Calculated properties

Calculations on a neutral Ir vacancy (site 1 of 3) in La2Ir4CoAs3 in P-4m2 (30-atom cell) with r2SCAN yield a near-Fermi-level density of states (DOS, window half-width ≈ 0.4 eV) of 0.445 states/eV per atom, a spin polarisation in the vicinity of the Fermi level of -13.97 %, a total spin moment per cell of 7.613 μB and a highest spin moment of any atom of 2.158 μB.

Calculations on an Al<sub>Si</sub> center in Sr<sub>2</sub>AgGeSi<sub>2</sub> in Fmmm (1 in 8) with vdW-DF3-opt1 yield a near-Fermi-level density of states (DOS, window half-width ≈ 0.4 eV) of 0.291 states/eV per atom.

Calculations on Ca substituting for Pt in L10 CoPt in P4/mmm (1 in 16) with r2SCAN yield a near-Fermi-level density of states (DOS, window half-width ≈ 0.4 eV) of 0.825 states/eV per atom, a spin polarisation in the vicinity of the Fermi level of -64.98 %, a total spin moment per cell of 36.91 μB and a highest spin moment of any atom of 2.091 μB.

Calculations on Pd<sub>3</sub>Al in I4/mcm with optB88-vdW yield a near-Fermi-level density of states (DOS, window half-width ≈ 0.4 eV) of 0.566 states/eV per atom.

With r2SCAN, we obtain for Sr<sub>2</sub>Si<sub>2</sub>S<sub>3</sub>O<sub>3</sub> in Fmmm a near-Fermi-level density of states (DOS, window half-width ≈ 0.4 eV) of 0.163 states/eV per atom.

Calculations on a Cu<sub>Fe</sub> center in FeAlGe in P4<sub>2</sub>/mmc (1 in 8) with HISS yield a near-Fermi-level density of states (DOS, window half-width ≈ 0.4 eV) of 0.299 states/eV per atom.

With r2SCAN, we obtain for TiV3O8 in C222 a near-Fermi-level density of states (DOS, window half-width ≈ 0.4 eV) of 0.452 states/eV per atom, a spin polarisation in the vicinity of the Fermi level of 99.77 % and a highest spin moment of any atom of 1.153 μB.

With r2SCAN, we obtain for a neutral O vacancy (site 1 of 4) in Ba3TaSn2O9 in P2/m (30-atom cell) a near-Fermi-level density of states (DOS, window half-width ≈ 0.4 eV) of 0.000 states/eV per atom.